{"compound": "Al on Ta's site in a stack of amorphous Ta2O5 between TiN(001) electrodes with 5.2 more O per nm²", "system": "10.0 Å from the electrode's outer plane at interface 1, in the amorphous Ta2O5, at a site bonded to 7 O, 8.6×10¹³ per cm²", "method": "LAK", "remark": "one site in one model; includes a wider rearrangement of the stack; a lone defect's would differ; not checked against measurements", "formation energy at the electrode's Fermi level (against fcc Al and bcc Ta) [eV]": 1.44}
{"compound": "H on O's site in a stack of amorphous HfO2 between TiN(001) electrodes", "system": "8.3 Å from the electrode's outer plane at interface 1, in the amorphous HfO2, at a site bonded to 3 Hf, 8.6×10¹³ per cm²", "method": "hybrid DFT (HSE06)", "remark": "one site in one model; includes a wider rearrangement of the stack; not checked against measurements", "formation energy with EF at the electrode Fermi level, relative to H2 and O2 molecules [eV]": 5.24}